First-principles data

With GGA-PBE, we obtain for Rb<sub>3</sub>La<sub>2</sub>H<sub>6</sub> (rubidium lanthanum hydride) in P-3m1, trigonal a theoretical density of 3.33 g/cm^3, a signed distance to the hull of all other phases (positive above) of 130 meV per atom, an atomisation energy per atom of 2.50 eV atom⁻¹ and a density of states at the Fermi level of 0.28 per eV per atom. Calculations on Na6Ga5As5O3 in R3m with r²SCAN yield a theoretical density of 4.19 g/cm^3, a signed distance to the hull of all other phases (positive above) of 21 meV per atom and an atomisation energy per atom of 3.28 eV atom⁻¹. With r²SCAN, we obtain for barium iron molybdenum oxide (Ba2FeMoO6) in #166 a theoretical density of 6.34 g/cm^3, a signed distance to the hull of all other phases (positive above) of 39 meV per atom, an atomisation energy per atom of 5.68 eV atom⁻¹ and a density of states at the Fermi level of 0.14 per eV per atom. With r²SCAN, we obtain for Ni<sub>2</sub>MnSe<sub>2</sub> (nickel manganese selenide) in Immm, orthorhombic a theoretical density of 6.00 g/cm^3, a signed distance to the hull of all other phases (positive above) of 326 meV per atom, an atomisation energy per atom of 3.71 eV atom⁻¹ and a density of states at the Fermi level of 0.63 per eV per atom. Calculations on guanajuatite (Bi<sub>2</sub>Se<sub>3</sub>) with r²SCAN+D4 yield a theoretical density of 7.56 g/cm^3 and a signed distance to the hull of all other phases (positive above) of 12 meV per atom. Experiment gives Bi2Se3 (R-3m) a density of 7500 kg/m³, or 7.5 g/cm³. With r²SCAN, we obtain for Ca<sub>2</sub>ZrO<sub>4</sub> (calcium zirconium oxide) in P2<sub>1</sub>/c, monoclinic a theoretical density of 3.96 g/cm^3, a signed distance to the hull of all other phases (positive above) of 49 meV per atom and an atomisation energy per atom of 6.48 eV atom⁻¹. With r²SCAN, we obtain for Th<sub>2</sub>Pt<sub>3</sub>Si<sub>5</sub> (thorium platinum silicide) in Ibam, orthorhombic a theoretical density of 11.07 g/cm^3, a signed distance to the hull of all other phases (positive above) of 38 meV per atom, an atomisation energy per atom of 6.21 eV atom⁻¹ and a density of states at the Fermi level of 0.25 per eV per atom. Calculations on KTl2TaTe4 in I-42m with r²SCAN+rVV10 yield a theoretical density of 6.53 g/cm^3, a signed distance to the hull of all other phases (positive above) of 7 meV per atom and an atomisation energy per atom of 3.55 eV atom⁻¹. With r²SCAN, we obtain for KCoO<sub>2</sub> (potassium cobalt oxide) in P4/nmm, tetragonal a theoretical density of 3.81 g/cm^3, a signed distance to the hull of all other phases (positive above) of 17 meV per atom and an atomisation energy per atom of 4.28 eV atom⁻¹. When it is measured, the density is 3.65 g/cm³ (tetragonal, powder, directly measured, not X-ray density). Calculations on ScCo<sub>3</sub>C (scandium cobalt carbide) in Pm-3m, cubic (NM calculation) with r²SCAN yield a theoretical density of 7.21 g/cm^3, an atomisation energy per atom of 5.30 eV atom⁻¹ and a density of states at the Fermi level of 0.263 per eV per atom. With GGA-PBE, we obtain for Mn<sub>3</sub>Pd<sub>5</sub> intermetallic in Cmmm, orthorhombic a theoretical density of 9.70 g/cm^3, a signed distance to the hull of all other phases (positive above) of 2 meV per atom, an atomisation energy per atom of 4.05 eV atom⁻¹ and a density of states at the Fermi level of 0.45 per eV per atom. Calculations on Be<sub>3</sub>B<sub>14</sub> (beryllium boride) in R3m, rhombohedral with r²SCANh yield a theoretical density of 2.47 g/cm^3.